Calculated properties

With CCSD(T)//ωB97X-D3(BJ), we obtain for the gas-phase dissociative electron attachment e⁻ + ScCl2(NEtMe) → ScCl2⁻ + NEtMe (remark: not checked against measurements; spin-contaminated) a thermochemical threshold at 0 K of 2.54 eV.
Calculations on the polar Pca2₁ phase of HfO2 with 3.12 cat.% Sr and 3.12 cat.% Mo (stress-free, one quasi-random Hf30SrMoO64 cell, single domain, axis 1 the long one and 3 along the polarization as counted from fluorite) with HSE (remark: not checked against measurements) yield a C44 of 91 GPa, a C55 of 74 GPa and a C66 of 121 GPa.